Calculated properties

rMGGAC predicts that Ga4P2AsSb (space group I-42m, tetragonal) has a directionally averaged hole effective mass (harmonic mean) of 0.220 m_0.
WC predicts that GaInNa2S4 (space group I-4, tetragonal) has a directionally averaged hole effective mass (harmonic mean) of 0.643 m_0.